First-principles data

GGA-PBEsol gives rhombohedral Ba3Sc4O9 (space group R-3) (biaxial ε∥ = -3%, (0001) plane) an average volume per atom of 13.5 Å3/atom.
PET-OMat-S (machine-learned potential) predicts that monoclinic Ge3Sn2SeTe4 (space group Cm) has a softest optical mode frequency at q = 0 (negative if unstable) of 37.33 cm-1.
r²SCAN+rVV10 predicts that rhombohedral SbGaSeTe2 (space group R3m) has a density of states within about 0.2 eV of the Fermi energy of 0.105 states/eV per atom.
HSE06+D3(BJ) gives trigonal HfZrTaS6 (space group P3m1) a calculated band gap of 0.00 eV.